Calculated properties

Hf0.5Zr0.5O2 in the polar orthorhombic Pca2_1 structure with Ga replacing 3.12% and Sc replacing 3.12% of the cations, charge-balanced by vacancies on 1.56% of the O sites, σ = 0, one Hf15Zr15GaScO63 SQS supercell, coherent polarization reversal with polar/spacer layer exchange; HSE06 on r²SCAN+rVV10 geometries (remark: not checked against measurements; the band's highest image may be no saddle; may be too low, as this method's own top may lie elsewhere; another path to the same state is lower); polarization reversal barrier: 39.0 meV per formula unit
N at the [-111] Σ13 (431) symmetric tilt grain boundary in bcc Mo, A = 1.01 nm² per solute; r2SCAN meta-GGA (remark: this method missed its lab check); E_seg,min (from a bulk Mo interstitial site, negative if bound): -1.66 eV
the gas-phase oxidative addition PtCl2(CO)2 + H2O → PtH(OH)Cl2(CO)2; ωB97X-D3(BJ); Hirshfeld (stockholder) charge of platinum in the product: 0.49 e
dissociation of adsorbed AlHF into AlH* and F* on Al-terminated Al3Ta(110); RPBE//rev-vdW-DF2; transition-state energy relative to the adsorbed reactant: 0.59 eV
hydroxylated wurtzite ZnO(0001), with 5.6 bridging OH per nm², N atom (in C6H18HfN3; bonded to 2 C and Hf, and to Zn of the surface; one of 2 alike) of the adsorbed product of the step O-H* + Hf(NMe2)4 → O-Hf(NMe2)3* + HNMe2, coverage 0.92 per nm²; HSE06 ΔSCF on r²SCAN+rVV10 geometries (remark: not checked against measurements; the slab has an unscreened polarization field; the product may have lower forms); N 1s CLS vs. the N site with one Hf and 2 C as bonded neighbours in gas-phase TDMAHf: -2.07 eV
SiGe (F-43m) with Bi on 6.25% of the Ge sites (1.5×10²¹ cm⁻³), ordered alloy, periodic array of neutral dopants, at the undoped r2SCAN lattice, no spin-orbit coupling; LAK on r²SCAN geometries (remark: not checked against measurements; the Fermi level is uncertain; the sampled k-points may miss some valleys); Fermi level position above the CBM: 0.352 eV
anatase cell of 8 TiO2 units with 4 Al and 4 Sb occupying Ti positions, lowest-energy config. found, stress = 0, SG P2/c, ideal anatase axes, a ≤ b, single domain, const. strain, T = 0 K; DFT-LDA (remark: the same calculation in r2SCAN+rVV10 missed its lab check); average total (electronic + ionic) dielectric constant: 8.93; static dielectric constant along a: 9.22; static permittivity in the b direction: 9.22; zero-frequency relative permittivity for E ∥ c: 8.35
the gas-phase dissociative electron attachment e⁻ + SnCp2 → SnCp + Cp⁻; ωB97M-V//ωB97X-D3(BJ) (remark: not checked against measurements); 0 K thermochemical threshold energy: 0.94 eV
atomic N adsorbed on bare Cu(111), coverage 1.14 per nm²; rev-vdW-DF2; shortest bond from adsorbate N to surface Cu: 1.83 Å
zinc-blende SiGe (No. 216), Ga_Si-H_i associate, an ordered alloy, charge 0, Cs symmetry, atom: the defect's H, with 1 Ge and 1 Ga as neighbours; r2SCAN meta-GGA; on-site IFC along the stiffest principal axis (rest of the lattice fixed): 17.5 eV/Å²; middle eigenvalue of the on-site force-constant matrix with all other atoms held fixed: 0.40 eV/Å²; H − D isotopic difference in harmonic zero-point vibrational energy (ZPVE): 48 meV
reaction (Cp)* → cyclo[CCHCHCHCH]* + H* on Si-terminated PtSi(011) (axes b < a < c); harmonic transition-state theory on r²SCAN+rVV10//rev-vdW-DF2 (remark: the same calculation in rev-vdW-DF2 missed its lab check on barriers; no saddle, as the path falls straight to the products); log10 kf(200 °C) in s⁻¹: -0.6; log10 kf(300 °C) in s⁻¹: 1.9; log10 kf(400 °C) in s⁻¹: 3.7; log10 kb (s⁻¹ per site, unit coverages) at 300 °C: -1.2
P_N substitutional defect at the 180° DW on (11-20) in wz-AlN, armchair IDB, q = 0, 107 Å² of boundary per defect; PBEsol on r²SCAN+rVV10 geometries (remark: not checked against measurements); E_bind (defect–wall, positive when attractive): 0.024 eV; magnitude of ΔE between the domains on either side of the wall: 0.000 eV